Within r²SCAN with semicore states, an In atom (bonded to 5 O at 2.06 to 2.24 Å) in amorphous InGaZnO4 of low density (4.75 g/cm³) (defect-free, quenched sample 4) (remark: such values missed their lab check, which had only other elements; a learned potential made the glass) is found to have a C_Q(¹¹⁵In) of -144 MHz.